Simulation summary

We ran r²SCAN on Mn substituting for Ni at the (110) twin boundary in MnP-type NiSi (substituting for Ni 2.7 Å from the boundary plane, one solute atom per 0.68 nm²) (remark: not checked against measurements) and found that its E$_{seg}$ vs. substitutional solute in bulk NiSi (E$_{seg}$ < 0: segregation favored) is -0.01 eV.